Calculated properties

At the PET-OMat-S (machine-learned potential) level, a neutral Pb vacancy in Na2MgPb (P63/mmc) (32-atom cell, from the pure elements) shows an energy of formation of 1.8 eV.

According to SCAN, the neutral v_Ru defect in hexagonal barium zirconium ruthenium oxide Ba3ZrRu2O9 (P63/mmc, #194) (30-atom supercell, elemental reference states) (remark: doubtful: it includes the strain energy of another functional's geometry) has an energy of formation of 5.1 eV.

At the LAK level, the neutral H_i defect in trigonal indium aluminum arsenide InAl2As3 (P3m1, #156) (54-atom supercell, elemental reference states) (remark: doubtful: it includes the strain energy of another functional's geometry) shows an energy of formation of 1.8 eV.

According to DFT (LDA), the neutral v_Mo defect (next to 3 S and 3 Te) in trigonal Mo2STe3 (P3m1, #156) (24-atom supercell, elemental reference states) (remark: doubtful: it includes the strain energy of another functional's geometry) has an energy of formation of 3.9 eV.

According to DFT-r2SCAN, the neutral v_Hf defect in rhombohedral zinc hafnium tin oxide Zn2HfSnO6 (R3, #146) (40-atom supercell, elemental reference states) (remark: doubtful: it includes the strain energy of another functional's geometry) has an energy of formation of 17.2 eV.

At the PET-OMat-S (machine-learned potential) level, a neutral Ir-on-Hf antisite (10-fold site) in Hf2IrAgSn2 (R3m) (24-atom cell, from the pure elements) shows an energy of formation of 3.5 eV.

At the DFT-PBEsol level, the neutral v_Hf defect in trigonal hafnium tin sulfide HfSnS4 (P-3m1, #164) (24-atom supercell, elemental reference states) (remark: doubtful: it includes the strain energy of another functional's geometry) shows an energy of formation of 9.3 eV.

At the PET-OMat-S (machine-learned potential) level, the neutral Nb_Al defect in rhombohedral intermetallic TiNbRu4Al2 (R-3m, #166) (32-atom supercell, elemental reference states) shows an energy of formation of 0.6 eV.

At the DFT-PBEsol level, the neutral v_Si defect in tetragonal O2Si (I-4, #82) (O-rich limit, 36-atom supercell) (remark: doubtful) shows an energy of formation of 4.9 eV.

According to MACE-MPA-0 (machine-learned potential), a neutral N vacancy (next to 3 Al and 1 Sc) in ScAlN2 (P3m1) (36-atom cell, from the pure elements) has an energy of formation of 4.4 eV.

At the DFT-PBEsol level, the neutral v_S defect in a sheet of tungsten sulfide WS2 (W-rich limit, 36-atom supercell) shows an energy of formation of 1.7 eV.

According to AM05, a neutral Cd interstitial in CdBiO2Br (P21/m) (30-atom cell, from the pure elements) (remark: doubtful: it includes the strain energy of another functional's geometry) has an energy of formation of 2.1 eV.

According to DFT-PBE, the neutral v_Pd defect in tetragonal iridium palladium nickel germanide IrPd2NiGe2 (P-4m2, #115) (24-atom supercell, elemental reference states) has an energy of formation of 1.2 eV.

According to MACE-MPA-0 (machine-learned potential), the neutral v_Ca defect in rhombohedral calcium palladium germanide Ca2Pd3Ge (R-3m, #166) (24-atom supercell, elemental reference states) has an energy of formation of 1.5 eV.

At the DFT-PBEsol level, the neutral v_Al defect in rhombohedral intermetallic CoAl (R-3m, #166) (Al-rich limit, 32-atom supercell) shows an energy of formation of 2.0 eV.

At the AM05 level, a neutral Ga vacancy in GaAlInN3 (P3m1) (24-atom cell, from the pure elements) (remark: doubtful: it includes the strain energy of another functional's geometry) shows an energy of formation of 5.1 eV.